DFT results

At the DFT-r2SCAN level, one impact of a neutral 25 eV Xe atom on initially bare Si(100), with buckled dimers (p(2×2)), after adding 13.5 F per nm² (incident along the normal, on a line that passes 0.72 Å from F 1.0 Å above the top and 1.81 Å from Si 0.2 Å below the top, slab at 0 K, at the moment of the greatest force on the projectile) (remark: not checked against measurements; one trajectory, not a mean) shows a PE vs. resting slab + distant projectile of 5.29 eV.